DFT results

## orthorhombic Sc2ZnSb (#38)
PET-OMAD-S (machine-learned potential) results
polycrystalline shear modulus in the Voigt-Reuss-Hill approximation: 39.29 GPa
Young's modulus (Voigt–Reuss–Hill average): 100.5 GPa
Voigt-Reuss-Hill Poisson ratio ν_VRH: 0.278
longitudinal acoustic velocity (polycrystalline average): 4.816 km/s
isotropic aggregate VS: 2.670 km/s
θD from elastic constants: 321.6 K

## tetragonal BaHfRuAs2 (#119)
SevenNet-0 (machine-learned potential) results
polycrystalline shear modulus in the Voigt-Reuss-Hill approximation: 13.22 GPa
Young's modulus (Voigt–Reuss–Hill average): 36.79 GPa
elastic constant C11: 77.06 GPa
elastic constant C12: 57.21 GPa
elastic constant C13: 42.82 GPa
elastic constant C33: 70.73 GPa